DFT results

formula & system & theory & remark & energy of adsorption before reaction, with negative values for bound states [eV] & E(separated products) − E(separated reactants) [eV] & reaction energy from separated reactants to adsorbed products, before desorption [eV] & desorption energy of the gaseous product [eV] \\
\hline
OH-terminated α-cristobalite SiO$_{2}$(101), 4.9 single SiOH/nm² & reaction O-H* + SiH3(NSi2H6) → O-SiH3* + disilazane (first ligand exchange), A = 1.63 nm² per surface cell & HSE06-D3(BJ)//r2SCAN+rVV10 & not checked against measurements & -0.65 & -0.53 & -1.04 & 0.52 \\